| Crystal | Symmetry | System | Method | Remark | Result |
|---|---|---|---|---|---|
| MgGeP2 | Pna21 | (010) surface, 4.1 Å film | DFT-PBE | - | ionisation energy 5.72 eV |
| orthorhombic OsB2 | - | neutral v_Os, 24 atoms per supercell | rSCAN | - | density of states within about 0.4 eV of the Fermi energy 0.220 states/eV per atom |
| Ca2NF | R-3m | (11-20) surface, 7.1 Å film | HSE06@PBE | - | calculated smallest direct gap 1.851 eV |
| Zn7Hg2S3Te6 | Cm | - | r²SCAN0 | doubtful: it includes the strain energy of another functional's geometry | mixing energy relative to Hg3STe2 and Zn3STe2 in the P3m1 structure 7.276 meV/atom |
| Ti2CN | R-3m | - | PET-OMat-S (machine-learned potential) | - | average volume per atom 9.9 Å³ per atom |
| Ge4AlSi27 | P1 | - | GFN1-xTB (tight binding) | - | calculated largest Eg near the Fermi energy 0.325 eV; calculated E_gap (HOMO-LUMO) 0.000 eV |
| TiNbO4 | Cmmm | (100) surface, 9.9 Å film | DFT-r2SCAN | - | density of states within about 0.2 eV of the Fermi energy 0.371 states/eV per atom |
| GeCSi4(110) surface | P-1 | slab thickness = 9.2 Å | DFT-PBEsol | - | avg. NN distance rNN 2.004 angstrom; film thickness (nucleus to nucleus) 8.294 angstrom; shortest interatomic distance 1.874 angstrom |
| NaLaO2 | I41/amd | - | MACE-MPA-0 (machine-learned potential) | - | elastic stiffness c44 42.58 GPa; Hill-averaged Poisson ratio 0.298; vL (polycrystal) 5.367 km/s; transverse sound velocity vt of the polycrystalline aggregate 2.881 km/s; elastic Debye temperature θD 375.5 K |
| AlGaNP | P3m1 | - | DFT-PBEsol | - | lattice constant a 3.499 angstrom; c lattice constant 5.819 angstrom; mass density 3.813 g/cm3; avg. NN distance rNN 2.034 angstrom; average Al nearest-neighbor distance 1.886 angstrom; average Ga nearest-neighbor distance 2.097 angstrom |
| La3ScGe3 | P-6m2 | Zr substituting for Sc, 1 in 4 | DFT-r2SCAN | - | density of states within about 0.4 eV of the Fermi energy 0.508 states/eV per atom |
| Y4SbAsS3 | P-6m2 | - | DFT-PBEsol | - | highest zone-center phonon frequency of the computed cell 346.0 cm^-1; mixing energy relative to Y4As2S3 and Y4Sb2S3 in the P-6m2 structure 13.88 meV/atom |
| Ni2In3 | P-3m1 | Cd_In (11-fold site), 1 of 18 replaced | PET-OMAD-S (machine-learned potential) | - | substitution energy 0.22 eV |
| full-Heusler TiFe2Sn(110) surface | - | slab thickness = 4.2 Å | DFT-r2SCAN | doubtful: it includes the strain energy of another functional's geometry | surface formation energy 1.51 J/m² |
| TiSnTe4 | P3m1 | substitutional vanadium impurity at the Ti site, 1 of 4 replaced | DFT (LDA) | - | density of states within about 0.4 eV of the Fermi energy 0.656 states/eV per atom; spin polarisation of the electronic states near the Fermi level 17.34 %; total spin magnetic moment of the cell 1.77 μB; highest spin moment of any atom 1.501 μB |
| HfTi5Cr2N8 | I4/mmm | - | SCAN | not the ground state; doubtful: it includes the strain energy of another functional's geometry | mixing energy relative to Ti3CrN4 and Hf3CrN4 in the P4/mmm structure 23.60 meV/atom |